Computed values

When N on O's site next to S on O's site in beta-Ga2O3 (C2/m) (charge +3, at a 3-fold site of O, C1 symmetry) is calculated with RPBE at r2SCAN's lattice, the bond length r(N–S) at the defect centre (80-site cell, one-point Brillouin-zone sampling) is 1.633 Å.